Calculated properties

Crystal	Symmetry	Functional	Result
Cu2AgAl2	P4/mbm	r²SCAN	interband ε2 (3 eV) 11; interband ε2 (5 eV) 4.2
Ag1 Rh2 Sr5	I4/mcm, no. 140	r²SCAN	colour CIELAB (L*) 77; colour CIELAB (a*) -1; colour CIELAB (b*) 2; colour CIELAB (C*) 3
Al1 Au6 Sn1	C2/m, no. 12	r²SCAN	reflectance (450 nm) 65 %; reflectance (550 nm) 68 %; reflectance (633 nm) 72 %; reflectance (650 nm) 72 %
Au1 Ta1 Zn1	P4/nmm, no. 129	r²SCAN	volume 16 Å³ per atom